Calculated properties

crystal; symmetry; theory; result
Hf2ZrVN4; P3m1; MACE-MPA-0 (machine-learned potential); "elastic constant C44 111.3 GPa; Poisson's ratio (Hill average) 0.263; longitudinal speed of sound in a polycrystal 6.396 km/s; transverse speed of sound in a polycrystal 3.628 km/s; elastic Debye temperature 538.3 K"
CsBiS2; R3m; MACE-MPA-0 (machine-learned potential); "elastic constant C44 17.33 GPa; Poisson's ratio (Hill average) 0.286; longitudinal speed of sound in a polycrystal 3.316 km/s; transverse speed of sound in a polycrystal 1.815 km/s; elastic Debye temperature 190.5 K"
MgScPtZn; F-43m, cubic; DFT-PBEsol; "elastic constant C44 68.62 GPa; Drude plasma energy (mean over directions) 5.731 eV; resistivity times mean free path, ρλ (mean over directions) 9.809 10⁻¹⁶ Ω m²; Poisson's ratio (Hill average) 0.325; longitudinal speed of sound in a polycrystal 4.453 km/s; transverse speed of sound in a polycrystal 2.270 km/s"
Pt2Cu2InSn; I4mm, tetragonal; MACE-MPA-0 (machine-learned potential); "elastic constant C44 46.79 GPa; Poisson's ratio (Hill average) 0.353; longitudinal speed of sound in a polycrystal 3.763 km/s; transverse speed of sound in a polycrystal 1.795 km/s; elastic Debye temperature 232.7 K"
CdHg2Zn3Te6; P3m1; PET-MAD-S 1.6+D3(BJ) (machine-learned potential); "elastic constant C44 15.66 GPa; Poisson's ratio (Hill average) 0.323; longitudinal speed of sound in a polycrystal 3.235 km/s; transverse speed of sound in a polycrystal 1.654 km/s; elastic Debye temperature 175.1 K"
CaTlO6Br; P312, trigonal; MACE-MPA-0 (machine-learned potential); "elastic constant C44 16.07 GPa; Poisson's ratio (Hill average) 0.327; longitudinal speed of sound in a polycrystal 4.008 km/s; transverse speed of sound in a polycrystal 2.032 km/s; elastic Debye temperature 280.1 K"
YHf2Al6; P6/mmm; MACE-MPA-0 (machine-learned potential); "elastic constant C44 97.38 GPa; Poisson's ratio (Hill average) 0.198; longitudinal speed of sound in a polycrystal 5.706 km/s; transverse speed of sound in a polycrystal 3.503 km/s; elastic Debye temperature 437.2 K"
Ba2SH2; I4/mmm, tetragonal; PET-MAD-S 1.6 (machine-learned potential); "elastic constant C44 14.26 GPa; Poisson's ratio (Hill average) 0.280; longitudinal speed of sound in a polycrystal 3.888 km/s; transverse speed of sound in a polycrystal 2.151 km/s; elastic Debye temperature 251.6 K"